Simulation summary

## potassium silver sulfide K₂Ag₄S₃ in C2/m, Sr_Ag defect, lattice site 4i, frac. coords [0.48, 0, 0.87]
hybrid DFT (HSE06) results
(+/0) thermodynamic transition level above the valence band edge: 0.86 eV
(+/0) thermodynamic transition level below the conduction band edge: 0.02 eV

## magnesium zinc phosphide Mg₂ZnP₂ in P3m1, Al_Mg defect, crystallographic site 1a located at 0, 0, 0
DD-RSH-CAM results
(+/0) thermodynamic transition level above the valence band edge: 1.76 eV
(+/0) thermodynamic transition level below the conduction band edge: 0.00 eV

## InSb-I, Mg_In defect
DD-RSH-CAM results
(0/−) thermodynamic transition level above the valence band edge: 0.02 eV
(0/−) thermodynamic transition level below the conduction band edge: 0.39 eV
experiment: InSb (F-43m): defect level above the valence band 0.0099 eV (for Mg, acceptor)

## norsethite BaMgC₂O₆ in R-3c, K_Ba defect
r2SCAN with HSE06 band edges results
remark: further charges may be stable
(0/−) thermodynamic transition level above the valence band edge: 1.49 eV
(0/−) thermodynamic transition level below the conduction band edge: 4.79 eV

## titanium tin oxide TiSnO₄ in I4₁md, Sb_Sn defect
r2SCAN with HSE06 band edges results
(+/0) thermodynamic transition level above the valence band edge: 3.13 eV
(+/0) thermodynamic transition level below the conduction band edge: 0.31 eV

## Sr2Sn in Pnma, N on Sn's site
r2SCAN with HSE06 band edges results
(+/0) thermodynamic transition level above the valence band edge: 0.34 eV
(+/0) thermodynamic transition level below the conduction band edge: 0.26 eV

## gallium vanadium oxide GaVO₄ in Cmcm, Oᵢ defect
hybrid DFT (HSE06) results
(+/0) thermodynamic transition level above the valence band edge: 1.65 eV
(+/0) thermodynamic transition level below the conduction band edge: 3.12 eV
(0/2−) thermodynamic transition level above the valence band edge: 3.43 eV
(0/2−) thermodynamic transition level below the conduction band edge: 1.33 eV

## sapphire (Al₂O₃), Hᵢ-C_Al associate
DFT (r2SCAN) results
remark: C_Al–H_i(-4) can rearrange into a lower defect; some electrons of C_Al–H_i(-4) may be the host's own; C_Al–H_i(-4) may not be converged; the host may rearrange around C_Al–H_i(-3)
(3−/4−) thermodynamic transition level above the valence band edge: 6.72 eV

## LiHo3Ge2O8F2 in C2/c, O vacancy, site 8f at 0.23 0.41 0.67
hybrid DFT (HSE06) results
remark: further charges may be stable; 4f levels left out
(2+/0) thermodynamic transition level above the valence band edge: 2.95 eV
(2+/0) thermodynamic transition level below the conduction band edge: 3.23 eV

## lutetium gallium sulfide Lu₅GaS₉ in P-1, Mn_Ga defect
hybrid DFT (HSE06) results
(+/0) thermodynamic transition level above the valence band edge: 0.09 eV
(+/0) thermodynamic transition level below the conduction band edge: 2.67 eV
(0/−) thermodynamic transition level above the valence band edge: 0.81 eV
(0/−) thermodynamic transition level below the conduction band edge: 1.95 eV

## polar orthorhombic HfO₂ in Pca2₁, Lu_Hf defect
PBE0 results
remark: the host may rearrange around Lu_Hf(+1)
(+/0) thermodynamic transition level above the valence band edge: 0.82 eV

## bixbyite In₂O₃, Ti_In-N_O associate
DFT (r2SCAN) results
remark: N_O–Ti_In(+5) may not be converged
(5+/3+) thermodynamic transition level above the valence band edge: -0.37 eV

## KAuSe in Cmcm, N on Se's site
hybrid DFT (HSE06) results
(0/−) thermodynamic transition level above the valence band edge: 1.74 eV
(0/−) thermodynamic transition level below the conduction band edge: 0.99 eV

## MgCdTe2 in Pmc21, interstitial Cd
hybrid DFT (HSE06) results
remark: further charges may be stable
(2+/+) thermodynamic transition level above the valence band edge: 1.01 eV
(2+/+) thermodynamic transition level below the conduction band edge: 1.40 eV
(+/0) thermodynamic transition level above the valence band edge: 1.45 eV
(+/0) thermodynamic transition level below the conduction band edge: 0.96 eV

## Ca₅SeS₄ in C2/m, Sᵢ defect
hybrid DFT (HSE06) results
(2+/+) thermodynamic transition level above the valence band edge: 0.08 eV
(2+/+) thermodynamic transition level below the conduction band edge: 3.15 eV
(+/0) thermodynamic transition level above the valence band edge: 0.17 eV
(+/0) thermodynamic transition level below the conduction band edge: 3.06 eV
(0/2−) thermodynamic transition level above the valence band edge: 3.12 eV
(0/2−) thermodynamic transition level below the conduction band edge: 0.12 eV

## bixbyite Sc₂O₃, Mg_Sc defect
PBE0 results
remark: the host may rearrange around Mg_Sc(+1)
(+/0) thermodynamic transition level above the valence band edge: 0.88 eV